## IrLa2Ge3 (Fmmm, No. 69), Pd at the Ir position, 1 in 4
DFT (LDA) results
remark: doubtful: it includes the strain energy of another functional's geometry
substitution energy: -0.44 eV

## MnTe2 (manganese ditelluride) (Cmcm, No. 63), Cr at the Mn position, 1 in 8
hybrid DFT (HSE06) results
remark: doubtful: it includes the strain energy of another functional's geometry
substitution energy: 0.36 eV

## Hf3Y5As8 (R-3m, No. 166), P at the As position (next to 3 Hf and 3 Y), 1 in 16
MACE-MPA-0 (machine-learned potential) results
substitution energy: -0.31 eV

## Bi2O2Te (bismuth oxytelluride) (I4/mmm, No. 139), Lu at the Bi position, 1 in 10
hybrid DFT (HSE06) results
remark: doubtful: it includes the strain energy of another functional's geometry
substitution energy: -5.50 eV